Simulation summary

With LAK, we obtain for PtAgCuAl (Pmmm) (+1.6% uniaxial strain along [010], other dimensions held) a density of states N(E) averaged over approximately EF ± 0.2 eV of 0.332 states/eV per atom and an average vF of 7.983 10⁵ m/s.
With DFT-r2SCAN, we obtain for AuSn8Sb (C222) a density of states N(E) averaged over approximately EF ± 0.2 eV of 0.451 states/eV per atom.
With DFT-PBE, we obtain for IrCo (R-3m) (-0.75% (0001) biaxial strain) (remark: not the ground state) a density of states N(E) averaged over approximately EF ± 0.2 eV of 1.423 states/eV per atom, an average vF of 3.817 10⁵ m/s, a spin polarization near the Fermi level of -12.01 %, a largest local spin magnetic moment μ_spin of 1.544 Bohr magnetons, a strain energy per atom of 3.019 meV per atom and an average in-plane normal stress (+ tensile, − compressive) of -4.947 GPa.
Calculations on Ti2NbVN4 (R3m) (-1.5% (10-10) biaxial strain) with DFT-PBEsol yield a density of states N(E) averaged over approximately EF ± 0.2 eV of 0.490 states/eV per atom, a strain energy per atom of 8.024 meV per atom and an average in-plane normal stress (+ tensile, − compressive) of -9.079 GPa.
Calculations on ordered Zr0.75Ti0.25N (R-3m) (-3% (0001) biaxial strain) with DFT (LDA) yield a density of states N(E) averaged over approximately EF ± 0.2 eV of 0.320 states/eV per atom.
Calculations on Zr2TaC3 (P-3m1) with r2SCAN+rVV10 yield a density of states N(E) averaged over approximately EF ± 0.2 eV of 0.233 states/eV per atom.
Calculations on FeSi2 (P4/mmm) with DFT-r2SCAN yield a density of states N(E) averaged over approximately EF ± 0.2 eV of 0.340 states/eV per atom.
With DFT-PBE, we obtain for cobalt(II) selenide (P6_3/mmc) a density of states N(E) averaged over approximately EF ± 0.2 eV of 0.910 states/eV per atom and an average vF of 3.217 10⁵ m/s.
Calculations on Mn5FeSn2 (Amm2) (+2.4% biaxial strain in the (010) plane, other dimensions held) with DFT-r2SCAN yield a density of states N(E) averaged over approximately EF ± 0.2 eV of 0.809 states/eV per atom, a spin polarization near the Fermi level of -29.87 % and a largest local spin magnetic moment μ_spin of 3.312 Bohr magnetons.
With DFT-PBEsol, we obtain for NiZnSn2 (P-3m1) (P = 5 GPa) a density of states N(E) averaged over approximately EF ± 0.2 eV of 0.358 states/eV per atom and an average vF of 9.353 10⁵ m/s.
Calculations on Li3In (Fm-3m) with SCAN yield a density of states N(E) averaged over approximately EF ± 0.2 eV of 0.380 states/eV per atom and an average vF of 8.903 10⁵ m/s.
With DFT-PBEsol, we obtain for a freestanding sheet of WReS3Se a density of states N(E) averaged over approximately EF ± 0.2 eV of 0.476 states/eV per atom.
Calculations on SbVSe4 (P-6m2) with DFT-r2SCAN yield a density of states N(E) averaged over approximately EF ± 0.2 eV of 0.316 states/eV per atom, a spin polarization near the Fermi level of 22.60 % and a largest local spin magnetic moment μ_spin of 1.236 Bohr magnetons.
Calculations on WPCl (P-6m2) with rev-vdW-DF2 yield a density of states N(E) averaged over approximately EF ± 0.2 eV of 0.671 states/eV per atom.
Calculations on In4ISe2S (Cm) (P = 1 GPa) with DFT (LDA) yield a density of states N(E) averaged over approximately EF ± 0.2 eV of 0.428 states/eV per atom.
Calculations on Ag2Co3 (R-3m) (fixed Ag2Cu3 cell) with DFT-r2SCAN yield a density of states N(E) averaged over approximately EF ± 0.2 eV of 0.741 states/eV per atom, a spin polarization near the Fermi level of -65.65 % and a largest local spin magnetic moment μ_spin of 1.986 Bohr magnetons.
With PW91, we obtain for tantalum monocarbide (P3m1) a density of states N(E) averaged over approximately EF ± 0.2 eV of 0.477 states/eV per atom.
Calculations on ordered ScTa0.5Nb0.5Se3 (R3) with DFT-PBEsol yield a density of states N(E) averaged over approximately EF ± 0.2 eV of 0.508 states/eV per atom.
With MS2, we obtain for RuSi2 (Fm-3m) a density of states N(E) averaged over approximately EF ± 0.2 eV of 0.738 states/eV per atom and an average vF of 5.816 10⁵ m/s.
With DFT-PBE, we obtain for ReCuZnAl (P4mm) (P = 8 GPa) a density of states N(E) averaged over approximately EF ± 0.2 eV of 0.728 states/eV per atom and an average vF of 4.274 10⁵ m/s.
With DFT-PBE, we obtain for Ta5WN3 (Cm) a density of states N(E) averaged over approximately EF ± 0.2 eV of 0.463 states/eV per atom.
With DFT-r2SCAN, we obtain for K2PbIF6 (Fm-3m) a density of states N(E) averaged over approximately EF ± 0.2 eV of 0.884 states/eV per atom.
Calculations on Au2PdInSn4 (P2/m) with DFT (LDA) yield a density of states N(E) averaged over approximately EF ± 0.2 eV of 0.431 states/eV per atom.
With DFT (LDA), we obtain for NaCl-type lutetium mononitride (+1.6% (001) biaxial strain) a density of states N(E) averaged over approximately EF ± 0.2 eV of 0.045 states/eV per atom, a strain energy per atom of 8.611 meV per atom and an average in-plane normal stress (+ tensile, − compressive) of 7.054 GPa.